Computed values

| formula | symmetry | system | theory | remark | result |
|---|---|---|---|---|---|
| Cu2Y2Mg | P4/mbm, #127 | - | r²SCAN+SOC | doubtful | density of states within about 0.2 eV of the Fermi energy 0.923 states/eV per atom |
| TaSi2C3 | P3m1 | (11-20) surface, 4.2 Å film | DFT (r2SCAN) | - | mean nearest-neighbour (NN) spacing 1.768 Å; film thickness (nucleus to nucleus) 3.126 Å; shortest interatomic distance d_min 1.369 Å |
| CeNi9Si2 | I41/amd | neutral Ni-on-Si antisite, 24-atom cell, from the pure elements | hybrid DFT (HSE06) | doubtful: it includes the strain energy of another functional's geometry | formation enthalpy 2.92 eV |
| Mo7Ta | R-3m, #166 | - | EAM (force field) | - | lowest zone-centre optic mode frequency (negative when imaginary) 128.2 cm⁻¹ |
| AuZrGe2 | C2/m, #12 | neutral Au-on-Ge antisite (next to 4 Au and 4 Zr), 32-atom supercell, elemental reference states | hybrid DFT (HSE06) | doubtful: it includes the strain energy of another functional's geometry | formation enthalpy 0.38 eV |
| Ga2In2S3Se3 | Cm, #8 | neutral native Ga interstitial, 30-atom supercell, elemental reference states | r²SCAN+rVV10 | doubtful: it includes the strain energy of another functional's geometry | formation enthalpy -0.02 eV |
| Mo2Nb | I4/mmm, #139 | - | DFT (LDA) | doubtful: it includes the strain energy of another functional's geometry | formation energy -0.09 eV/atom |
| WPt6Zn | P4/mmm | neutral Pt-on-Zn antisite, 32-atom cell | r²SCAN+SOC | - | density of states within about 0.4 eV of the Fermi energy 0.643 states/eV per atom |
| Pt5Rh | P4/mmm, #123 | Cu on the Pt site (site 3 of 3), 1-in-45 replacement | hybrid DFT (HSE06) | - | substitution energy E_sub -0.52 eV |
| Ag2K2GeS4 | Fddd, #70 | - | PET-MAD-S 1.6 (machine-learned potential) | - | formation energy -0.83 eV/atom |
| GaZn2Ca3 | P4/mmm, #123 | - | DFT (LDA) | doubtful: it includes the strain energy of another functional's geometry | formation energy -0.27 eV/atom |
| Al2Ti2Hf | P4/mbm, #127 | (100) slab, 11.1 Å thick film | DFT (r2SCAN) | - | work function 3.92 eV |
| CrW8 | I4/mmm, #139 | - | DFT (PBEsol) | - | density of states within about 0.4 eV of the Fermi energy 0.542 states/eV per atom |
| CrRh6Sn | P4/mmm | Sb substituting for Sn, 1 in 4 | DFT (r2SCAN) | - | a 3.848 Å; lattice constant c 7.710 Å; avg. dopant–NN distance (12 neighbors) 2.771 Å; volume change per atom 0.050 % |
| FeSb2O6 | P42/mnm, #136 | (100) slab, 9.4 Å thick film | N12 | - | density of states within about 0.2 eV of the Fermi energy 0.245 states/eV per atom; largest local magnetic moment (spin contribution) 3.586 Bohr magnetons |
| NiY2Ge6 | Amm2, #38 | - | DFT (LDA) | - | computed band gap 0.00 eV |
| CuAl2-type Ta2Ni | I4/mcm | Na substituting for Ta, 1 in 16 | BEEF-vdW | - | density of states within about 0.4 eV of the Fermi energy 0.938 states/eV per atom |
| Nb4TaZrN6 | P3m1, #156 | - | DFT (r2SCAN) | - | a 2.994 Å; lattice constant c 16.76 Å |
| HgCd2S2Se | Cmc21, #36 | (100) slab, 6.3 Å thick film | DFT (PBEsol) | - | electron affinity χ 4.25 eV |
| NbLaBa2O6 | C2/m, #12 | Nd on the La site, 1-in-4 replacement | DFT (r2SCAN) | - | total magnetization of the cell 3 Bohr magnetons; largest local magnetic moment (spin contribution) 2.898 Bohr magnetons |
| tetragonal spinel V2ZnO4 | - | K on the vanadium site, 1-in-8 replacement | vdW-DF2 | not the ground state | density of states within about 0.4 eV of the Fermi energy 0.525 states/eV per atom; spin polarization near EF 79.94 %; total magnetization of the cell 11.98 Bohr magnetons; largest local magnetic moment (spin contribution) 1.750 Bohr magnetons |
| Hf2PtS3Se3 | Cm | sheet, 2 layers | r²SCAN+D3(BJ) | doubtful | me* 0.99 m0 |
| ZnGeO3 | Pnma, #62 | Mo on the Ge site, 1-in-8 replacement | hybrid DFT (HSE06) | - | substitution energy E_sub -0.22 eV |
| CaPd2GaGe | P4/nmm | - | DFT (PBEsol) | - | V/N 18.3 Å³ per atom |
| CuYMg | P-62m, #189 | Lu on the Y site, Lu doping level: 5.56% | DFT (LDA) | - | density of states within about 0.4 eV of the Fermi energy 0.866 states/eV per atom |
| SnAu2Sr3 | P4/mmm, #123 | (110) slab, 10.7 Å thick film | DFT (PBEsol) | - | surface energy 0.58 J/m2 |
| ZnNiIrTa | I-4m2, #119 | (100) slab, 5.8 Å thick film | DFT (r2SCAN) | - | density of states within about 0.2 eV of the Fermi energy 0.772 states/eV per atom |
| CrB-type ScSi | Cmcm, #63 | - | hybrid DFT (HSE06) | - | density of states within about 0.2 eV of the Fermi energy 0.398 states/eV per atom; mean magnitude of the group velocity on the Fermi surface 5.650 10⁵ m/s |
| Ta12IrRh3 | Fm-3 | - | DFT (r2SCAN) | - | density of states within about 0.4 eV of the Fermi energy 0.560 states/eV per atom; alloy formation enthalpy from the Pm-3n parent compounds Ta3Ir and Ta3Rh 0.311 meV atom⁻¹ |
| CoInSb | F-43m, #216 | Ni on the Co site, 1-in-8 replacement | DFT (r2SCAN) | - | density of states within about 0.4 eV of the Fermi energy 0.598 states/eV per atom |
| β-Mn-type Co2Mo3N | - | neutral Mo vacancy, 24-atom supercell, elemental reference states | DFT (r2SCAN) | - | formation enthalpy 2.09 eV |
| ordered Ga0.375Al0.625Sb | R3m, #160 | - | PET-MAD-S 1.6+D3(BJ) (machine-learned potential) | - | formation energy -0.22 eV/atom |